Relaxed structures from a DFT study of O on N's site at the threading screw (c-type) dislocation in AlN (P63mc)

They can include metastable forms and reference structures, such as a clean host or a free molecule. Learned potentials proposed many of the starting structures, and made any amorphous part.

The defect in the dipole's cell (Al336N335O, net moment 1 μB), relaxed in r2SCAN:
672
Lattice="17.0646 -18.8737 2.4891 20.2065 18.8737 -2.4891 0 0 9.9566" pbc="T T T"
N 26.636 11.693 -1.436
N 15.834 14.331 -1.351
N 17.37 11.671 -1.34
N 23.542 11.703 -1.251
N 20.45 11.695 -1.219
N 18.896 14.41 -1.131
N 21.994 14.409 -1.076
Al 14.228 9.878 -1.011
Al 26.662 9.891 -0.89
Al 15.801 7.216 -0.814
Al 17.348 9.881 -0.767
Al 15.792 12.541 -0.837
N 20.433 17.115 -0.843
Al 25.102 7.21 -0.75
Al 20.447 9.889 -0.659
Al 23.55 9.898 -0.7
Al 25.109 12.585 -0.694
Al 18.9 7.188 -0.639
Al 22.007 7.189 -0.615
Al 18.89 12.588 -0.642
Al 21.997 12.591 -0.593
Al 17.324 15.282 -0.56
Al 17.352 4.5 -0.539
Al 23.591 4.488 -0.495
Al 20.462 4.495 -0.442
Al 20.439 15.284 -0.426
Al 18.912 1.807 -0.201
Al 22.032 1.804 -0.171
Al 25.231 1.772 -0.227
N 4.908 4.507 -0.122
Al 17.324 -0.879 0.12
Al 20.444 -0.881 0.126
Al 1.791 0.887 0.05
Al 4.888 0.885 0.067
Al 32.777 0.88 0.101
Al 35.949 0.88 0.071
N 32.789 4.477 0.139
N 7.975 4.611 0.094
Al 14.128 -0.922 0.21
Al 23.556 -0.874 0.199
Al 7.932 0.928 0.238
N 9.329 2.072 0.165
N 28.021 -2.064 0.347
Al 26.625 -0.855 0.426
N 9.594 7.199 0.413
Al 15.774 -3.577 0.505
Al 6.447 3.595 0.47
Al 25.084 -3.585 0.611
N 29.644 4.411 0.584
N 11.156 4.496 0.594
N 11.15 9.88 0.568
N 29.769 -4.516 0.722
Al 11.058 1.496 0.671
Al 12.669 -3.526 0.823
Al 31.262 3.469 0.794
Al 7.973 6.343 0.812
N 12.707 7.195 0.772
N 28.181 7.183 0.848
Al 26.6 -6.347 0.944
Al 29.682 -1.46 0.933
Al 9.442 3.766 0.881
N 14.256 9.886 0.89
N 7.971 -4.479 1.039
N 31.465 -1.944 1.046
N 12.871 1.955 1.047
N 26.629 9.878 1.008
Al 28.078 -3.754 1.064
N 14.281 4.547 1.109
N 26.621 4.468 1.117
N 15.816 7.202 1.087
N 25.076 7.189 1.144
N 17.359 9.893 1.133
N 15.805 12.587 1.06
Al 11.13 -6.277 1.166
N 9.555 -1.736 1.205
Al 29.756 6.236 1.219
Al 11.114 6.295 1.177
N 20.445 9.896 1.241
N 23.534 9.9 1.2
N 25.084 12.599 1.208
Al 9.569 -8.978 1.295
Al 29.735 -6.318 1.301
N 4.891 -4.469 1.325
N 18.9 7.179 1.262
N 21.993 7.183 1.287
Al 12.669 8.987 1.333
N 18.897 12.609 1.258
N 21.989 12.606 1.307
N 17.341 15.32 1.334
N 17.347 4.469 1.361
N 23.544 4.469 1.409
Al 28.218 8.976 1.442
Al 8.01 -6.294 1.534
Al 9.56 -3.616 1.497
N 6.42 -1.77 1.509
N 20.444 4.47 1.459
Al 14.223 11.674 1.482
N 20.44 15.309 1.473
Al 31.322 -3.681 1.609
N 3.337 -1.764 1.639
N 34.38 -1.734 1.557
N 15.77 1.744 1.597
Al 28.132 3.504 1.625
Al 12.703 3.674 1.567
Al 14.235 6.337 1.587
Al 26.655 6.287 1.623
Al 15.787 8.998 1.628
Al 26.646 11.654 1.646
N 25.007 1.739 1.674
N 18.879 1.765 1.7
N 21.969 1.764 1.731
Al 25.099 8.985 1.706
Al 17.337 11.682 1.739
Al 15.771 14.374 1.715
Al 17.335 6.292 1.825
Al 18.892 8.985 1.801
Al 21.997 8.989 1.831
Al 23.546 11.687 1.826
Al 6.46 -3.605 1.896
N 1.785 0.93 1.95
N 27.934 1.696 1.894
Al 15.775 3.602 1.93
Al 20.445 6.29 1.925
Al 23.552 6.289 1.87
Al 20.44 11.688 1.856
Al 18.875 14.389 1.943
Al 3.346 -3.595 2.049
N 17.31 -0.932 2.015
N 20.434 -0.927 2.029
N 4.891 0.933 1.972
N 35.931 0.94 1.963
N 32.703 1.019 2.037
Al 25.095 3.576 1.999
Al 21.99 14.383 2
N 14.1 -0.977 2.131
N 23.546 -0.939 2.109
N 7.935 0.941 2.102
Al 18.887 3.598 2.098
Al 21.996 3.596 2.123
Al 7.878 -0.886 2.207
Al 32.776 -0.899 2.165
Al 10.674 -0.729 2.189
Al 14.138 0.944 2.2
Al 20.427 17.074 2.233
N 18.859 -14.373 2.301
N 18.876 -3.611 2.288
N 21.99 -3.615 2.331
N 26.626 -0.994 2.326
Al 1.784 -0.905 2.338
Al 4.883 -0.908 2.312
Al 35.937 -0.901 2.316
N 15.729 -14.372 2.368
N 15.756 -3.617 2.401
Al 29.196 0.539 2.369
Al 17.318 0.908 2.36
Al 20.425 0.908 2.413
Al 23.497 0.907 2.445
N 10.961 0.988 2.424
N 6.465 3.621 2.376
N 17.308 -11.686 2.489
N 20.421 -11.678 2.476
N 18.871 -8.988 2.52
N 17.319 -6.298 2.5
N 20.43 -6.294 2.464
N 25.097 -3.638 2.517
Al 26.423 0.835 2.467
N 23.519 -11.649 2.61
N 15.762 -9.001 2.619
N 21.978 -8.979 2.568
N 23.543 -6.306 2.582
Al 3.343 1.784 2.645
N 14.187 -11.682 2.653
N 14.207 -6.337 2.686
N 12.639 -3.68 2.728
Al 15.748 -1.768 2.744
Al 18.877 -1.781 2.698
Al 21.987 -1.786 2.744
Al 34.371 1.786 2.688
N 9.548 3.692 2.74
N 31.257 3.672 2.713
N 8.019 6.322 2.712
Al 17.305 -15.291 2.828
Al 20.412 -15.294 2.831
N 25.096 -9.001 2.761
N 26.644 -6.333 2.845
N 29.698 -1.169 2.792
Al 6.426 1.785 2.759
N 12.636 -8.991 2.863
Al 20.43 -4.478 2.949
Al 25.078 -1.81 2.914
Al 14.194 -15.297 2.968
Al 18.869 -12.596 3.012
N 11.061 -11.692 2.957
Al 17.33 -4.478 2.983
N 28.17 -3.701 2.953
Al 9.488 1.845 3.038
Al 4.9 4.485 2.954
Al 15.765 -12.595 3.097
Al 21.964 -12.589 3.074
Al 17.329 -9.897 3.132
Al 20.422 -9.888 3.11
Al 18.88 -7.184 3.082
Al 21.972 -7.181 3.127
N 11.081 -6.298 3.066
Al 23.525 -4.491 3.064
N 11.155 6.271 3.078
N 29.738 6.326 3.117
Al 23.509 -9.875 3.239
N 9.528 -8.988 3.193
Al 15.789 -7.203 3.19
N 29.773 -6.304 3.2
Al 14.244 -4.536 3.178
Al 7.972 4.518 3.225
Al 32.872 4.538 3.169
N 12.704 8.966 3.234
Al 12.654 -12.597 3.325
Al 14.223 -9.891 3.3
Al 25.063 -7.207 3.321
Al 12.731 -1.956 3.317
Al 28.136 -1.889 3.349
Al 31.334 1.96 3.34
N 28.186 8.999 3.342
N 7.951 -6.327 3.433
Al 26.581 -4.541 3.378
N 9.419 -3.723 3.367
N 14.259 11.665 3.38
Al 26.627 -9.887 3.496
Al 12.675 -7.199 3.463
N 31.313 -3.573 3.501
N 12.671 3.519 3.465
N 28.085 3.802 3.51
N 14.248 6.268 3.481
N 26.591 6.35 3.518
Al 9.561 7.185 3.484
N 15.806 8.971 3.526
N 26.628 11.678 3.547
Al 11.113 -9.901 3.593
Al 28.179 -7.203 3.623
N 25.071 9.006 3.605
Al 11.118 9.877 3.648
N 17.363 11.674 3.636
N 15.831 14.364 3.603
Al 11.099 -4.508 3.656
Al 11.071 4.489 3.691
Al 29.738 4.56 3.702
N 17.348 6.265 3.724
N 18.902 8.973 3.7
N 21.991 8.985 3.732
N 23.539 11.706 3.726
Al 9.562 -7.206 3.817
Al 29.718 -4.525 3.801
N 6.42 -3.574 3.805
N 10.963 -1.381 3.79
N 15.79 3.56 3.821
N 20.443 6.271 3.825
N 23.53 6.276 3.772
N 20.449 11.692 3.758
N 18.902 14.398 3.846
N 3.33 -3.569 3.949
N 29.679 1.282 3.897
N 25.072 3.563 3.906
Al 12.66 7.182 3.862
Al 28.206 7.209 3.917
N 21.998 14.409 3.902
N 18.89 3.57 3.997
N 21.985 3.57 4.023
Al 14.224 9.874 3.969
N 7.899 -0.87 4.055
N 32.782 -0.82 4.072
N 14.132 0.864 4.115
Al 26.654 9.884 4.089
Al 15.786 12.561 4.127
N 20.451 17.108 4.134
Al 7.96 -4.592 4.153
Al 9.284 -2.054 4.194
Al 31.118 -1.774 4.181
N 1.781 -0.875 4.237
N 4.872 -0.875 4.211
N 35.939 -0.867 4.211
Al 27.957 2.027 4.152
Al 14.2 4.483 4.162
Al 26.587 4.614 4.234
Al 15.776 7.185 4.164
Al 25.08 7.23 4.227
Al 17.337 9.877 4.209
N 26.528 0.818 4.318
N 17.316 0.875 4.253
N 20.432 0.879 4.312
N 23.522 0.876 4.348
Al 12.473 1.767 4.278
Al 18.885 7.185 4.337
Al 20.441 9.888 4.319
Al 23.543 9.904 4.278
Al 18.889 12.581 4.336
Al 25.108 12.587 4.284
Al 4.891 -4.5 4.402
Al 17.318 4.49 4.436
Al 21.992 7.194 4.364
Al 21.996 12.591 4.385
Al 17.335 15.267 4.417
N 3.377 1.812 4.545
Al 20.438 4.495 4.536
Al 23.545 4.497 4.486
Al 6.423 -1.807 4.643
N 15.814 -1.822 4.64
N 18.905 -1.809 4.597
N 22.023 -1.811 4.646
Al 34.34 -1.79 4.601
Al 15.715 1.801 4.617
N 34.465 1.85 4.577
Al 20.444 15.279 4.551
N 17.301 -15.253 4.727
N 20.417 -15.259 4.731
Al 3.334 -1.804 4.723
N 6.513 1.808 4.661
N 25.169 -1.823 4.819
Al 18.868 1.806 4.771
Al 21.981 1.809 4.821
Al 25.076 1.804 4.821
N 14.181 -15.237 4.859
N 18.872 -12.575 4.912
N 17.339 -4.503 4.882
N 20.45 -4.496 4.851
N 9.697 1.853 4.896
N 4.936 4.499 4.857
N 15.757 -12.567 4.995
N 21.981 -12.57 4.975
N 17.328 -9.891 5.031
N 20.434 -9.882 5.011
N 18.887 -7.192 4.982
N 21.997 -7.187 5.028
N 23.571 -4.502 4.969
Al 1.817 0.888 5.026
Al 35.999 0.895 5.029
Al 17.299 -17.084 5.126
N 23.54 -9.877 5.138
N 15.79 -7.221 5.088
N 14.27 -4.607 5.074
Al 17.357 -0.882 5.088
Al 20.456 -0.883 5.106
Al 4.929 0.882 5.056
N 8.056 4.511 5.115
N 32.925 4.668 5.064
N 12.645 -12.53 5.211
N 14.209 -9.87 5.197
N 25.107 -7.205 5.219
N 12.913 -2.067 5.151
Al 14.311 -0.925 5.235
Al 23.571 -0.88 5.184
Al 8.124 0.922 5.167
Al 32.981 0.943 5.174
N 31.612 2.16 5.189
N 26.678 -4.516 5.269
N 28.407 -1.777 5.287
Al 18.865 -14.393 5.378
N 26.662 -9.895 5.394
N 12.65 -7.195 5.364
Al 18.896 -3.576 5.367
Al 21.998 -3.577 5.411
Al 26.707 -0.845 5.394
N 9.608 7.188 5.382
Al 15.761 -14.389 5.451
N 11.09 -9.871 5.491
N 28.224 -7.211 5.521
Al 20.436 -6.275 5.543
Al 15.798 -3.592 5.466
Al 6.473 3.577 5.465
N 11.152 9.874 5.547
Al 17.328 -11.693 5.567
Al 20.422 -11.687 5.554
Al 18.882 -8.984 5.597
Al 21.975 -8.977 5.65
Al 17.343 -6.283 5.573
N 11.088 -4.493 5.556
Al 25.097 -3.575 5.617
Al 11.18 -1.498 5.646
N 11.179 4.494 5.585
N 29.756 4.593 5.594
Al 14.229 -11.67 5.723
Al 23.509 -11.674 5.697
Al 15.795 -8.998 5.697
N 9.534 -7.19 5.718
Al 23.536 -6.28 5.663
N 29.792 -4.526 5.692
Al 29.862 1.577 5.67
Al 25.077 -8.993 5.84
Al 14.269 -6.342 5.778
Al 9.578 3.521 5.803
Al 31.451 3.865 5.84
Al 8.014 6.288 5.783
N 12.703 7.183 5.759
N 28.177 7.232 5.824
Al 12.677 -8.985 5.938
Al 26.634 -6.302 5.92
Al 12.8 -3.765 5.857
N 14.256 9.874 5.867
Al 11.121 -11.663 6.027
Al 28.201 -3.576 5.983
N 9.369 -1.954 6.007
N 14.27 4.48 6.045
N 26.633 9.915 5.989
N 15.825 12.552 6.027
Al 11.126 -6.295 6.129
N 7.959 -4.544 6.058
N 31.332 -1.803 6.144
N 28.094 2.021 6.094
N 26.566 4.597 6.118
N 15.809 7.182 6.059
N 25.062 7.233 6.127
N 17.361 9.876 6.108
N 12.688 1.734 6.211
Al 11.112 6.276 6.167
Al 29.784 6.363 6.215
N 18.901 7.176 6.239
N 20.446 9.895 6.22
N 23.531 9.916 6.178
N 18.904 12.6 6.238
N 25.093 12.616 6.184
Al 9.568 -8.984 6.269
Al 29.733 -6.307 6.288
N 4.891 -4.464 6.303
N 17.349 4.472 6.339
N 21.991 7.187 6.265
Al 12.671 8.977 6.312
N 21.994 12.611 6.285
N 17.358 15.301 6.326
N 20.45 4.47 6.438
N 23.543 4.475 6.388
Al 28.219 9.017 6.42
Al 8.004 -6.334 6.535
Al 9.538 -3.676 6.524
Al 31.306 -3.644 6.528
N 34.419 -1.776 6.502
N 6.469 -1.743 6.54
N 15.824 1.773 6.521
Al 12.682 3.615 6.5
Al 28.182 3.776 6.457
Al 14.23 6.293 6.541
Al 14.23 11.662 6.452
N 20.452 15.308 6.451
N 3.355 -1.762 6.624
Al 26.641 6.37 6.627
Al 15.785 8.982 6.601
Al 26.667 11.697 6.625
Al 29.83 -0.975 6.728
N 18.906 1.769 6.673
N 22.017 1.768 6.719
N 25.152 1.762 6.711
Al 25.097 9.02 6.69
Al 17.349 11.66 6.716
Al 15.812 14.307 6.703
Al 17.337 6.291 6.803
Al 23.553 6.3 6.848
Al 18.895 8.98 6.778
Al 21.999 8.993 6.81
Al 20.447 11.687 6.836
Al 23.554 11.701 6.804
Al 6.466 -3.601 6.875
N 1.826 0.928 6.927
N 36.019 0.935 6.932
Al 15.782 3.607 6.908
Al 20.448 6.29 6.904
Al 18.893 14.379 6.924
N 17.335 -17.052 7.022
Al 3.352 -3.594 7.031
N 17.355 -0.929 6.994
N 20.463 -0.923 7.007
N 4.94 0.934 6.951
N 33.054 0.912 7.019
Al 25.119 3.62 6.982
Al 22.003 14.387 6.979
N 14.304 -0.942 7.102
N 23.587 -0.923 7.079
Al 32.894 -0.914 7.139
N 8.146 0.978 7.087
Al 18.896 3.6 7.074
Al 22.008 3.601 7.108
Al 8.101 -0.943 7.152
Al 11.584 0.708 7.189
Al 14.373 0.883 7.215
Al 20.449 17.074 7.211
N 18.88 -14.371 7.28
N 18.893 -3.608 7.268
N 22.007 -3.606 7.31
Al 1.802 -0.906 7.316
Al 4.92 -0.907 7.295
N 26.774 -0.941 7.285
Al 35.962 -0.906 7.282
N 30.133 0.79 7.258
Al 17.363 0.912 7.335
N 15.769 -14.354 7.35
N 20.441 -6.293 7.443
N 15.78 -3.618 7.373
N 11.268 -1.008 7.415
Al 20.463 0.912 7.391
Al 23.594 0.923 7.428
Al 26.82 1.008 7.439
N 6.488 3.618 7.36
N 17.327 -11.676 7.468
N 20.437 -11.681 7.456
N 18.882 -8.986 7.498
N 21.991 -8.985 7.549
N 17.332 -6.296 7.475
N 25.122 -3.602 7.51
N 23.545 -11.679 7.593
N 14.23 -11.621 7.624
N 15.779 -8.98 7.597
N 23.554 -6.296 7.563
Al 3.376 1.784 7.621
N 25.102 -9.005 7.737
N 14.227 -6.317 7.678
N 12.696 -3.694 7.717
Al 18.907 -1.778 7.68
Al 22.018 -1.773 7.721
Al 6.501 1.768 7.695
Al 34.512 1.787 7.71
Al 31.567 1.853 7.733
N 9.607 3.677 7.708
N 31.327 3.708 7.694
N 8.033 6.332 7.675
Al 17.328 -15.287 7.808
Al 20.432 -15.295 7.808
N 12.65 -8.964 7.84
N 26.655 -6.339 7.811
Al 15.82 -1.783 7.765
Al 14.225 -15.26 7.926
N 11.094 -11.628 7.935
Al 20.445 -4.475 7.928
N 28.217 -3.685 7.872
Al 25.139 -1.742 7.869
Al 4.913 4.478 7.936
Al 18.881 -12.594 7.99
N 11.086 -6.268 8.031
Al 17.347 -4.48 7.958
Al 23.543 -4.474 8.046
Al 12.758 -1.85 8.029
Al 15.783 -12.576 8.069
Al 21.978 -12.597 8.056
Al 17.339 -9.889 8.111
Al 20.431 -9.889 8.089
Al 18.889 -7.182 8.06
Al 21.982 -7.18 8.105
N 11.159 6.293 8.069
N 29.753 6.324 8.113
Al 23.522 -9.892 8.215
N 9.533 -8.954 8.171
Al 15.803 -7.191 8.176
N 29.772 -6.313 8.189
Al 14.274 -4.516 8.205
Al 8.001 4.531 8.154
Al 32.907 4.529 8.206
N 12.708 8.977 8.211
Al 12.715 -12.491 8.312
Al 14.243 -9.854 8.28
Al 25.071 -7.209 8.293
Al 26.613 -4.543 8.311
Al 9.521 1.953 8.29
O 28.182 3.908 8.264
N 28.19 9 8.32
Al 12.683 -7.176 8.436
N 7.989 -6.263 8.43
N 31.386 -3.696 8.418
N 9.57 -3.521 8.422
N 12.825 3.719 8.37
N 14.29 6.323 8.442
N 14.263 11.665 8.352
Al 26.63 -9.899 8.472
Al 28.076 -1.958 8.462
N 26.629 6.319 8.522
Al 9.562 7.189 8.468
N 15.818 8.989 8.501
Al 11.126 -9.853 8.573
Al 28.179 -7.209 8.604
N 25.083 9 8.587
Al 11.117 9.873 8.626
Al 11.17 -4.489 8.654
N 29.809 -1.247 8.667
Al 11.145 4.505 8.652
Al 29.806 4.53 8.655
N 17.363 6.274 8.705
N 23.546 6.271 8.747
N 18.91 8.974 8.68
N 21.997 8.983 8.711
Al 9.579 -7.175 8.809
Al 29.742 -4.527 8.769
N 6.45 -3.557 8.767
N 11.286 1.369 8.781
N 15.823 3.574 8.818
N 20.456 6.271 8.804
Al 12.678 7.197 8.828
N 3.347 -3.566 8.93
N 25.138 3.568 8.872
Al 28.226 7.211 8.91
N 32.905 -0.873 9.012
N 18.915 3.572 8.974
N 22.017 3.573 9.005
Al 8.039 -4.48 9.113
N 8.108 -0.864 9.067
Al 29.744 0.629 9.088
N 14.351 0.866 9.061
Al 31.466 -1.998 9.166
Al 9.771 -1.763 9.222
N 1.801 -0.875 9.215
N 4.924 -0.873 9.188
N 35.967 -0.872 9.185
N 17.376 0.878 9.234
Al 12.964 2.05 9.193
Al 26.692 4.537 9.187
Al 14.282 4.589 9.162
N 26.777 0.813 9.318
N 20.468 0.881 9.288
N 23.59 0.881 9.313
Al 4.92 -4.484 9.379
N 3.344 1.813 9.52
Al 6.526 -1.798 9.562
N 18.883 -1.806 9.58
N 22.008 -1.806 9.621
Al 34.403 -1.802 9.608
N 6.433 1.825 9.59
N 31.179 1.753 9.646
N 34.366 1.808 9.61
N 17.32 -15.254 9.711
N 20.433 -15.259 9.708
Al 3.367 -1.801 9.694
N 15.741 -1.806 9.666
Al 15.823 1.807 9.658
N 14.205 -15.246 9.836
N 20.439 -4.493 9.828
N 25.119 -1.817 9.768
N 18.876 -12.572 9.891
N 17.316 -4.494 9.861
N 23.552 -4.506 9.944
N 12.559 -1.853 9.886
N 15.762 -12.561 9.971
N 21.985 -12.576 9.956
N 17.322 -9.881 10.011
N 20.431 -9.882 9.99
N 18.877 -7.186 9.962
N 21.988 -7.189 10.005
Al 17.346 -17.087 10.109
N 23.534 -9.884 10.112
N 15.767 -7.191 10.074
N 14.194 -4.51 10.096
N 12.663 -12.537 10.215
N 14.207 -9.864 10.181
N 25.086 -7.23 10.191
N 26.619 -4.605 10.208
N 12.637 -7.184 10.335
Al 18.882 -3.574 10.344
Al 15.775 -14.381 10.422
Al 18.877 -14.39 10.357
N 26.66 -9.896 10.373
Al 21.988 -3.574 10.387
Al 17.33 -11.687 10.545
Al 20.425 -11.688 10.532
N 11.092 -9.867 10.472
N 28.214 -7.217 10.506
Al 20.43 -6.273 10.521
N 11.067 -4.494 10.548
Al 18.879 -8.98 10.576
Al 21.972 -8.978 10.625
Al 17.332 -6.274 10.557
Al 23.527 -6.284 10.636
Al 14.24 -11.665 10.714
Al 23.514 -11.678 10.667
Al 15.786 -8.981 10.678
N 9.537 -7.181 10.706
Al 25.067 -9.006 10.817
Al 14.23 -6.288 10.751
Al 12.677 -8.973 10.92
Al 11.131 -11.66 11.019
N 17.294 -17.061 12.01
